Computed values

La6Y5ScO18 (#14) by r2SCAN → clamped-ion dielectric permittivity ε(∞) 4.30, frequency of the lowest-lying optic mode at the zone centre 51 cm⁻¹, highest zone-centre vibrational frequency including the LO shift 620 cm⁻¹, mean polar phonon frequency 99 cm⁻¹
sodium holmium fluoride (NaHoF4) (#88) by r²SCAN0 → clamped-ion dielectric permittivity ε(∞) 2.07, frequency of the lowest-lying optic mode at the zone centre 14 cm⁻¹, highest zone-centre vibrational frequency including the LO shift 491 cm⁻¹
LaAuO2 (#166) by r²SCANh → clamped-ion dielectric permittivity ε(∞) 4.51, frequency of the lowest-lying optic mode at the zone centre 84 cm⁻¹, highest zone-centre vibrational frequency including the LO shift 656 cm⁻¹
Ti2PoO6 (#15) by r²SCANh → clamped-ion dielectric permittivity ε(∞) 5.96, frequency of the lowest-lying optic mode at the zone centre 32 cm⁻¹, highest zone-centre vibrational frequency including the LO shift 853 cm⁻¹
Hf2TiNb3O9N3 (P21) by HSE06 → clamped-ion dielectric permittivity ε(∞) 6.30, frequency of the lowest-lying optic mode at the zone centre 66 cm⁻¹, highest zone-centre vibrational frequency including the LO shift 834 cm⁻¹
B2P2O7F2 (C2) by r2SCAN → clamped-ion dielectric permittivity ε(∞) 2.31, frequency of the lowest-lying optic mode at the zone centre 80 cm⁻¹, highest zone-centre vibrational frequency including the LO shift 1322 cm⁻¹
Na2BiSbSe4 (#14) by r2SCAN → clamped-ion dielectric permittivity ε(∞) 9.30, frequency of the lowest-lying optic mode at the zone centre 30 cm⁻¹, highest zone-centre vibrational frequency including the LO shift 206 cm⁻¹, mean polar phonon frequency 68 cm⁻¹
bismuth sulfide (Bi2S3) (#62) by HSE06+D3 → clamped-ion dielectric permittivity ε(∞) 12.18, frequency of the lowest-lying optic mode at the zone centre 27 cm⁻¹, highest zone-centre vibrational frequency including the LO shift 319 cm⁻¹; vs observed: electronic permittivity = 10.9 (orthorhombic)